Calculated properties

## amorphous HfO2 with 6.7 OH per nm², band of the Hf-O stretch of OH bonded to Hf (mixed with the bend of OH bonded to Hf; 2 modes per cell) at the reacting site before the step O-H* + MoO2Cl2 → O-MoO2Cl* + HCl, 1.2 nm² cell
r²SCAN+rVV10 results
remark: such values missed their lab check in r2SCAN+rVV10; one small patch, and a learned potential made the glass
harmonic wave number of the lowest-energy mode in the band: 543 1/cm
highest harmonic normal-mode frequency within the band: 575 1/cm

## β-Si3N4(0001) with 6.0 NH2 and 6.0 NH per nm², band of the bend of NH bonded to two Si (mixed with the antisymmetric Si-N stretch of NH bonded to two Si; the higher in wavenumber of 2 such; 2 modes per cell) at the reacting site after the step Mo(CO)6 → Mo(CO)5* + CO, 1.5 nm² cell
r²SCAN+rVV10 results
remark: such values missed their lab check in r2SCAN+rVV10; the product may have lower forms
harmonic wave number of the lowest-energy mode in the band: 1161 1/cm
highest harmonic normal-mode frequency within the band: 1191 1/cm

## α-Al2O3(0001) surface without adsorbates, band of the symmetric C-H stretch of CH3 bonded to Si (2 modes per cell) at the reacting site after the step SiMe3Cl → SiMe3* + Cl*, 1.4 nm² supercell
r²SCAN+rVV10 results
remark: such values missed their lab check in r2SCAN+rVV10; other bonds also changed, which the equation doesn't show; the product may have lower forms
harmonic wave number of the lowest-energy mode in the band: 3001 1/cm
highest harmonic normal-mode frequency within the band: 3019 1/cm

## Ge(111), with one H on each top Ge atom, band of the rock of CH3 bonded to N (the 2nd highest in wavenumber of 3 such; 3 modes per cell) at the reacting site after the step Ge-H* + Hf(NMe2)4 → Ge-Hf(NMe2)3* + HNMe2, 1.2 nm² cell
r²SCAN+rVV10 results
remark: the product may have lower forms
harmonic wave number of the lowest-energy mode in the band: 1144 1/cm
highest harmonic normal-mode frequency within the band: 1149 1/cm

## bare GaN(10-10), band of the rock of CH3 bonded to N (mixed with the antisymmetric N-C stretch of CH3 bonded to N; the 2nd highest in wavenumber of 3 such; 10 modes per cell) at the reacting site after the step Hf(NMe2)4 → Hf(NMe2)3* + NMe2*, 1.0 nm² supercell
r²SCAN+rVV10 results
remark: the product may have lower forms
harmonic wave number of the lowest-energy mode in the band: 1093 1/cm
highest harmonic normal-mode frequency within the band: 1176 1/cm
harmonic vibrational frequency for an electric field normal to the surface: 1171 1/cm
harmonic frequency ω as probed by a surface-parallel IR field: 1137 1/cm

## α-cristobalite SiO2(101) with a single-silanol density of 4.9 nm⁻², band of the Zr-O stretch of OH bonded to Zr (mixed with the bend of OH bonded to Zr; 2 modes per cell) at the reacting site before the step Zr-O-H* + HfCl4 → Zr-O-HfCl3* + HCl (earlier: ZrCl4 binds at O-H and loses Cl as HCl, then H2O replaces the grafted group's Cl with OH, releasing HCl (three times)), 1.6 nm² supercell
r²SCAN+rVV10 results
remark: such values missed their lab check in r2SCAN+rVV10; less sure, as it couples to atoms that were held
harmonic wave number of the lowest-energy mode in the band: 530 1/cm
highest harmonic normal-mode frequency within the band: 550 1/cm
harmonic vibrational frequency for an electric field normal to the surface: 530 1/cm
harmonic frequency ω as probed by a surface-parallel IR field: 548 1/cm

## H-saturated Si(100)-2×1 (two H per dimer, one on each Si), band of the bend of SiH bonded to three Si (6 modes per cell) at the reacting site before the step Si-H* + CoCp2 → Si-C5H5* + CoH(C5H5), 1.2 nm² supercell
r²SCAN+rVV10 results
harmonic wave number of the lowest-energy mode in the band: 610 1/cm
highest harmonic normal-mode frequency within the band: 625 1/cm

## clean Ru(0001), band of the antisymmetric deformation of CH3 bonded to N (mixed with the umbrella of CH3 bonded to N; the higher in wavenumber of 2 such; 16 modes per cell) at the reacting site after the step Ta(NMe2)5 → Ta(NMe2)4* + NMe2*, 1.0 nm² supercell
r²SCAN+rVV10 results
remark: such values missed their lab check in r2SCAN+rVV10; the product may have lower forms
harmonic wave number of the lowest-energy mode in the band: 1437 1/cm
highest harmonic normal-mode frequency within the band: 1517 1/cm

## TiN(111), with a full layer of O in the places of the next N, band of the skeletal bend at Ti bonded to three N and three O (mixed with the motion of the slab's own bonds; 5 modes per cell), 0.9 nm² supercell
r²SCAN+rVV10 results
remark: such values missed their lab check in r2SCAN+rVV10; an idealized termination; less sure, as it couples to atoms that were held
harmonic wave number of the lowest-energy mode in the band: 311 1/cm
highest harmonic normal-mode frequency within the band: 341 1/cm

## (001)-oriented Si0.5Ge0.5 (2×1 surface, H-capped apart from the active site), band of the antisymmetric deformation of GeH3 bonded to Si (4 modes per cell) at the reacting site after the step Ge2H6(g) → GeH3* + GeH3* (at the two atoms of one dimer (bare Si and bare Si)), 2.5 nm² supercell
r²SCAN+rVV10 results
remark: the product may have lower forms
harmonic wave number of the lowest-energy mode in the band: 875 1/cm
highest harmonic normal-mode frequency within the band: 881 1/cm

## bare Mo(110), band of the umbrella of CH3 bonded to Mo and Si (mixed with the antisymmetric deformation of CH3 bonded to Mo and Si; 3 modes per cell) at the reacting site after the step SiMe3(NMe2) → SiMe3* + NMe2*, 1.1 nm² cell
r²SCAN+rVV10 results
remark: such values missed their lab check in r2SCAN+rVV10; the product may have lower forms
harmonic wave number of the lowest-energy mode in the band: 1300 1/cm
highest harmonic normal-mode frequency within the band: 1341 1/cm

## clean Ir(111), band of the bend of CH bonded to two C, Ir and Ru (the 3rd highest in wavenumber of 3 such; 2 modes per cell) at the reacting site after the step Ru(EtCp)2 → C14H17Ru* + H* (Ru(EtCp)2 dissociates at a C-H bond of an ethyl's CH3), 1.0 nm² supercell
r²SCAN+rVV10 results
remark: such values missed their lab check in r2SCAN+rVV10; the product may have lower forms
harmonic wave number of the lowest-energy mode in the band: 487 1/cm
highest harmonic normal-mode frequency within the band: 506 1/cm

## bare hexagonal La2O3(0001), band of the antisymmetric La-O stretch of O bonded to three La and Mo (mixed with the La-O stretch of O bonded to La and Mo; 2 modes per cell) at the reacting site after the step MoO2Cl2 → MoO2Cl* + Cl*, 1.2 nm² cell
r²SCAN+rVV10 results
remark: such values missed their lab check in r2SCAN+rVV10; the product may have lower forms; less sure, as it couples to atoms that were held
harmonic wave number of the lowest-energy mode in the band: 486 1/cm
highest harmonic normal-mode frequency within the band: 493 1/cm

## clean Rh(111), band of the bend of CH bonded to two C and Rh (mixed with the C-C stretch of CH bonded to two C and Rh; the highest in wavenumber of 6 such; 2 modes per cell) at the reacting site after the step RuCp2 → Ru(C5H5)* + C5H5*, 1.0 nm² supercell
r²SCAN+rVV10 results
remark: such values missed their lab check in r2SCAN+rVV10; the product may have lower forms
harmonic wave number of the lowest-energy mode in the band: 1361 1/cm
highest harmonic normal-mode frequency within the band: 1386 1/cm

## amorphous InGaZnO4 with a surface OH density of 6.9 nm⁻², band of the umbrella of CH3 bonded to N (mixed with the antisymmetric deformation of CH3 bonded to Si; 2 modes per cell) at the reacting site before the step O-H* + O-SiMe2(NMe2)* → (O)2SiMe2* + HNMe2 (earlier: SiMe2(NMe2)2 binds at O-H and loses NMe2 as HNMe2), 1.2 nm² supercell
r²SCAN+rVV10 results
remark: such values missed their lab check in r2SCAN+rVV10; one small patch, and a learned potential made the glass
harmonic wave number of the lowest-energy mode in the band: 1423 1/cm
highest harmonic normal-mode frequency within the band: 1450 1/cm